DFT results

According to GGA-PBE, rhombohedral HfNi2ZnSb2 (space group R3m) has a ρ_calc of 9.01 g cm⁻³, an E_compound − E_competing phases of -14 meV atom⁻¹, an atomization energy per atom of 4.16 eV/atom and a N(E_F) of 0.21 per eV per atom.